[r2SCAN (on a learned potential's structures, which DFT didn't relax again where its forces were small, with any size correction from that potential's own relaxations)] Ca(N3)2 (Fddd): migration barrier for interstitial Cu = 0.25 eV
[r2SCAN (on a learned potential's structures, which DFT didn't relax again where its forces were small, with any size correction from that potential's own relaxations)] Lu2Pt2O7 (Fd-3m), ion: Cu, by: interstitial, directions: 1: migration barrier for interstitial Cu = 2.17 eV
[r2SCAN (on a learned potential's structures, which DFT didn't relax again where its forces were small, with any size correction from that potential's own relaxations)] PtIn₆Ge₂O₉ (Fm3̄m, no. 225): migration barrier for interstitial Cu = 0.26 eV
[r2SCAN (on a learned potential's structures, which DFT didn't relax again where its forces were small, with any size correction from that potential's own relaxations)] Ca₃(BO₃)₂ (R3̄c, no. 167): migration barrier for interstitial Cu = 0.63 eV